Computed values

## BaAu2Bi2(11-2) surface [P21/m, #11]
r2SCAN+rVV10 results
surface energy γ: 0.6 J/m²

## SrMgO2(10-11) surface [P3121, #152]
DFT (r2SCAN) results
surface energy γ: 1.2 J/m²